Compound; Symmetry; Theory; Result
CaZn2Cu4; I4/mmm; r2SCAN meta-GGA; density of states N(E) averaged over approximately EF ± 0.2 eV 0.336 states/eV per atom
Cd5ZnSeS3Te2; Cm; Stillinger-Weber (force field); K0 57 GPa